Q: What does HSE12 give for a neutral Nb vacancy in Ta2NbN3 in P63/mmc (48-atom cell)?
A: The electronic DOS in a window of about ±0.4 eV centered on the Fermi energy is 0.204 states/eV per atom.

Q: What does rev-vdW-DF2 give for a Sn dopant on a Cu site in cubic Pt7Cu in Fm-3m (substitution level 1/4) (remark: doubtful)?
A: The electronic DOS in a window of about ±0.4 eV centered on the Fermi energy is 1.091 states/eV per atom.

Task: estimate the OFR2 result for an Ir dopant on a Ni site in cubic trinickel silicide in Pm-3m (substitution level 1/24).
Answer: electronic DOS in a window of about ±0.4 eV centered on the Fermi energy 0.670 states/eV per atom

Task: estimate the DFT (LDA) result for HfNb2C3 in P-3m1.
Answer: electronic DOS in a window of about ±0.4 eV centered on the Fermi energy 0.306 states/eV per atom

Q: What does v2-sregTM give for an Al dopant on a Ti site in corundum-type titanium(III) oxide in R-3c (substitution level 1/16)?
A: The electronic DOS in a window of about ±0.4 eV centered on the Fermi energy is 0.483 states/eV per atom.

Task: estimate the DFT-HSE06 result for a neutral Se monovacancy in rhombohedral Ni2Se3 in R-3c (cell size N_atoms = 30).
Answer: electronic DOS in a window of about ±0.4 eV centered on the Fermi energy 0.420 states/eV per atom

Q: What does DFT-PBEsol give for hexagonal Y6RuIn2 in P-62m?
A: The electronic DOS in a window of about ±0.4 eV centered on the Fermi energy is 1.214 states/eV per atom.

Q: What does TM give for trigonal TaSn3S2Se6 in P3m1?
A: The electronic DOS in a window of about ±0.4 eV centered on the Fermi energy is 0.210 states/eV per atom.

Task: estimate the r2SCAN+SOC result for MoSi2-type Au2Al.
Answer: electronic DOS in a window of about ±0.4 eV centered on the Fermi energy 0.225 states/eV per atom

Q: What does DFT (LDA) give for a Nb dopant on a W site in orthorhombic WCrFe in Imma (substitution level 1/12)?
A: The electronic DOS in a window of about ±0.4 eV centered on the Fermi energy is 1.222 states/eV per atom.

Q: What does DFT-PBEsol give for an As dopant on an Au site in β-Ti3Au (substitution level 1/8)?
A: The electronic DOS in a window of about ±0.4 eV centered on the Fermi energy is 1.020 states/eV per atom.

Q: What does optB88-vdW give for a Ta dopant on a Ti site in tetragonal ordered Hf0.8Ti0.2C in I4/m (substitution level 1/4)?
A: The electronic DOS in a window of about ±0.4 eV centered on the Fermi energy is 0.144 states/eV per atom.

Q: What does DFT-r2SCAN give for a Ta dopant on a Ti site in L12 TiPd3 in Pm-3m (substitution level 1/8) (remark: doubtful)?
A: The electronic DOS in a window of about ±0.4 eV centered on the Fermi energy is 0.996 states/eV per atom.

Q: What does DFT-PBEsol give for a Ni dopant on a Pt site (site 3 of 3) in tetragonal Pt5Au in P4/mmm (20% Ni-doped)?
A: The electronic DOS in a window of about ±0.4 eV centered on the Fermi energy is 1.292 states/eV per atom, the spin polarization near E_F is -15.36 % and the largest local spin magnetic moment μ_spin is 0.712 Bohr magnetons.

Q: What does r2SCAN+SOC give for tetragonal Mg12AuIn3 in P4/mmm?
A: The electronic DOS in a window of about ±0.4 eV centered on the Fermi energy is 0.399 states/eV per atom.

Task: estimate the TM result for anti-CdI2-type dititanium oxide in P-3m1.
Answer: electronic DOS in a window of about ±0.4 eV centered on the Fermi energy 0.393 states/eV per atom